Simulation summary

DFT (PBEsol) predicts that Ta2VFe3 (space group R-3m) has an elastic stiffness constant C13 of 165.2 GPa, an elastic stiffness constant C33 of 333.3 GPa, an elastic stiffness constant C44 of 80.03 GPa, a largest local magnetic moment (spin contribution) of 0.786 Bohr magnetons, a polycrystalline Poisson's ratio ν (Hill average) of 0.320 and a longitudinal wave velocity of the polycrystalline aggregate of 5.444 km/s.

vdW-DF2 gives rhombohedral AgRbF2 (space group #166) an elastic stiffness constant C13 of 28.19 GPa, an elastic stiffness constant C33 of 77.41 GPa, an elastic stiffness constant C44 of 3.11 GPa, a polycrystalline Poisson's ratio ν (Hill average) of 0.421, a longitudinal wave velocity of the polycrystalline aggregate of 2.843 km/s and a polycrystalline shear wave velocity of 1.048 km/s.

DFT (PBEsol) gives ScHfZnGa (space group P4mm) an elastic stiffness constant C13 of 94.45 GPa, an elastic stiffness constant C33 of 121.4 GPa, an elastic stiffness constant C44 of 84.92 GPa, a polarization-averaged intraband plasma energy of 2.181 eV, a c-axis Drude plasma frequency of 1.975 eV and a product of resistivity and electron mean free path, averaged over directions of 42.17 10⁻¹⁶ Ω m².

DFT (PBEsol) predicts that rhombohedral GaCsC2S6 (space group #148) has an elastic stiffness constant C13 of 14.55 GPa, an elastic stiffness constant C33 of 39.05 GPa, an elastic stiffness constant C44 of 5.33 GPa, a polycrystalline Poisson's ratio ν (Hill average) of 0.307, a longitudinal wave velocity of the polycrystalline aggregate of 3.821 km/s and a polycrystalline shear wave velocity of 2.015 km/s.

HSE06 hybrid DFT gives tetragonal GaCu2Ti (space group #123) (remark: doubtful: it relaxed to a cell whose proportions differ from the given one's by over 8%) an elastic stiffness constant C13 of 94.67 GPa, an elastic stiffness constant C33 of 148.3 GPa, an elastic stiffness constant C44 of 62.85 GPa, a polycrystalline Poisson's ratio ν (Hill average) of 0.335, a longitudinal wave velocity of the polycrystalline aggregate of 5.016 km/s and a polycrystalline shear wave velocity of 2.499 km/s.

DFT (PBEsol) predicts that TiTa2Mn3 (space group P4/mmm) has an elastic stiffness constant C13 of 126.9 GPa, an elastic stiffness constant C33 of 436.8 GPa, an elastic stiffness constant C44 of 69.05 GPa, a largest local magnetic moment (spin contribution) of 0.184 Bohr magnetons, a polycrystalline Poisson's ratio ν (Hill average) of 0.316 and a longitudinal wave velocity of the polycrystalline aggregate of 5.567 km/s.

DFT (PBEsol) predicts that rhombohedral ordered MgSe0.5Te0.5 (space group #166) has an elastic stiffness constant C13 of 33.24 GPa, an elastic stiffness constant C33 of 104.4 GPa, an elastic stiffness constant C44 of 38.74 GPa, a polycrystalline Poisson's ratio ν (Hill average) of 0.231, a longitudinal wave velocity of the polycrystalline aggregate of 4.812 km/s and a polycrystalline shear wave velocity of 2.847 km/s.

DFT (PBEsol) predicts that hexagonal PbBaSe2 (space group #194) has an elastic stiffness constant C13 of 34.30 GPa, an elastic stiffness constant C33 of 81.44 GPa, an elastic stiffness constant C44 of 32.43 GPa, a polycrystalline Poisson's ratio ν (Hill average) of 0.287, a longitudinal wave velocity of the polycrystalline aggregate of 3.379 km/s and a polycrystalline shear wave velocity of 1.846 km/s.